DFT results

PBEsol run on Sr2ZrAlO6 in Fm-3m finished: formation energy = -3.02 eV per atom
HSE06 run on Li3Zn in I4/mmm finished: density of states within about 0.2 eV of the Fermi level = 0.338 states/eV per atom, mean Fermi velocity = 9.775 10⁵ m/s
r²SCAN run on V5Mo3 in P4/mmm finished: density of states within about 0.2 eV of the Fermi level = 1.044 states/eV per atom
LDA run on ordered Mg0.4Cd0.6Se in R-3m, applied [1-100]–[11-20] shear of +3.6% finished: calculated band gap = 0.00 eV
MACE-MPA-0 (machine-learned potential) run on AgZn3InTe5 in P1 finished: bulk modulus = 42 GPa
rVV10 run on TiZr2S2Se4 in C2/m, ε_biax = +1.5% in the (010) plane (remark: doubtful: the gap is so narrow that the bands may be crossed or inverted) finished: calculated smallest direct gap = 0.139 eV
WC run on ScTiSi in P4/nmm finished: density of states within about 0.2 eV of the Fermi level = 0.861 states/eV per atom
r²SCAN run on Cd4Zn2Se2Te3S in P1, ε_biax = -1% in the (100) plane finished: calculated smallest direct gap = 1.214 eV
r²SCAN run on Sr4MgAg in P4/mmm, with the lattice vectors of Ca4MgAg finished: resistivity times mean free path, ρλ (along c) = 19.18 10⁻¹⁶ Ω m²
LDA run on P2S in P21/m finished: volume = 18.5 Å³ per atom
HSE06 run on La3N2S in C2/m finished: density of states within about 0.4 eV of the Fermi level = 0.195 states/eV per atom
rSCAN run on Sc2InN3 in P-3m1, uniaxially strained by +1% along [0001] finished: energy relative to the unstrained cell = 1.275 meV/atom, uniaxial stress, positive in tension = 3.608 GPa
r²SCAN run on TiMo2TaSi4 in Pmm2, +3% strain along [010], no Poisson relaxation finished: lowest optical phonon at the zone centre (negative if imaginary) = 78.61 cm⁻¹
PBEsol run on Be3MgS2Se2 in R3m finished: formation energy = -0.94 eV per atom
CHGNet 0.3.0+D3(BJ) (machine-learned potential) run on Rb4HClBr2 in P2/m (remark: without LO-TO splitting) finished: highest zone-center phonon frequency = 542 cm⁻¹
PBEsol+D3(BJ) run on ordered MgS0.5Se0.5 in R-3m, ε_biax = +1% in the (0001) plane finished: calculated smallest direct gap = 2.631 eV